{"formula": "Fe6GaTe6", "sg": "Fmmm", "xc": "r²SCAN", "density [g/cm³]": 5.37, "energy above competing phases [meV/atom]": 105, "cohesive energy [eV/atom]": 3.49, "states at Fermi level [per eV per atom]": 0.08}
{"formula": "Au3SbS3", "sg": "R3c", "case": "temperature: 300", "xc": "HSE06", "lattice thermal conductivity in its best direction at 300 K by the Boltzmann equation in HSE06 [W/(m K)]": 1.54, "mean lattice thermal conductivity with one isotope of each element at 300 K by the Boltzmann equation in HSE06 [W/(m K)]": 1.28, "share of the heat-carrying phonons' scattering that is by four-phonon collisions at 300 K by the Boltzmann equation in HSE06 [%]": 23.0, "free path beyond which half of the heat is carried at 300 K by the Boltzmann equation in HSE06 [nm]": 17.0, "lattice thermal conductivity along a at 300 K by the Boltzmann equation in HSE06 [W/(m K)]": 1.14, "lattice thermal conductivity along b at 300 K by the Boltzmann equation in HSE06 [W/(m K)]": 1.14}
{"formula": "BaLaAgO2 (barium lanthanum silver oxide)", "sg": "Cmcm, orthorhombic", "xc": "r²SCAN", "computed band gap [eV]": 0.81}
{"formula": "ZnBe7O8", "sg": "P3m1", "xc": "r²SCAN", "volume [Å³/atom]": 7.4}
{"formula": "TlBiO2", "sg": "R3m", "xc": "rev-vdW-DF2", "computed band gap [eV]": 0.12}
{"formula": "RuSb4 (ruthenium antimonide)", "sg": "P21/c, monoclinic", "xc": "r2SCAN+rVV10", "density [g/cm³]": 7.78, "cohesive energy [eV/atom]": 3.61, "states at Fermi level [per eV per atom]": 0.309}
{"formula": "CsTl4Al5Ge5O20", "sg": "P-4, tetragonal", "xc": "HSE06", "remark": "without LO-TO splitting", "top optical phonon [cm-1]": 974}
{"formula": "Na3AgAu2Se3", "sg": "C2/m", "xc": "r2SCANh", "volume [Å³/atom]": 26.6}
{"formula": "Ag2HgCl4 (silver mercury chloride)", "sg": "Cmmm, orthorhombic", "case": "(001) surface plane", "xc": "r2SCAN+rVV10", "ionization energy [eV]": 6.20}
{"formula": "GeS", "sg": "Cmcm, orthorhombic", "xc": "r2SCAN with spin-orbit coupling", "inversion energy by r2SCAN (negative if inverted) [eV]": 0.24}
{"formula": "elpasolite-type K2LiFeF6", "xc": "r²SCAN", "bulk modulus [GPa]": 55}
{"formula": "Sr5As2O2", "sg": "Ima2, orthorhombic", "xc": "r2SCANh", "static permittivity": 15.7}